{"compound": "CoTc2O8", "space_group": "P-3m1", "method": "r²SCAN+U+rVV10", "magnetic moment on the cobalt atom [μB]": 2.61}
{"compound": "Nd10S19", "space_group": "P42/n", "system": "F substituting for S, Wyckoff position 8g (0.05, 0.15, 0.56), chemical potential limit giving the lowest defect formation energy", "method": "r²SCAN with HSE06 band edges", "formation energy in the +1 charge state with the Fermi level at the valence band maximum [eV]": 0.70, "formation energy in the 0 charge state with the Fermi level at the valence band maximum [eV]": 1.87}
{"compound": "Al2Si2O7", "space_group": "C2/m", "system": "Al on Si's site", "method": "r²SCAN with HSE06 band edges", "remark": "The perfect crystal gains by a distortion that a defect or a carrier set off in another calculation, so it is probably unstable at 0 K, and these numbers are for the undistorted form", "number of unpaired electrons (q = +2)": 1, "number of unpaired electrons (q = +1)": 0.00, "number of unpaired electrons (q = 0)": 1, "number of unpaired electrons (q = -1)": 0.00}
{"compound": "ordered In0.5Ga0.5As", "system": "Li hopping between interstitial positions, ordered zinc-blende, charge state +1", "method": "HSE06", "hopping barrier within the (0 0 1) plane [eV]": 0.52}
{"compound": "Eu2Rh5B4(001)", "space_group": "Fmmm", "system": "half a layer of Rh termination above Eu", "method": "r2SCAN", "azimuthally averaged tensile surface stress [N/m]": 2.4}
{"compound": "Zr2GaC(10-11)", "space_group": "R-3m", "system": "half a layer of Ga termination above Zr", "method": "r2SCAN", "surface energy per unit area [J/m2]": 2.1}
{"compound": "Mg3MnI8", "space_group": "R-3m", "method": "HSE06", "calculated 1L band gap [eV]": 3.99}
{"compound": "YAgS2", "space_group": "Pnma", "system": "(100) surface, ending in S over Y", "method": "r2SCAN", "azimuthally averaged tensile surface stress [N/m]": 0.2}